{"formula": "GeK6PbSe6", "sg": "Cm", "xc": "PBEsol+D3(BJ)", "remark": "doubtful: it includes the strain energy of another functional's geometry", "energy of mixing from K3GeSe3 and K3PbSe3 in the C2/m structure [meV/atom]": -2.422}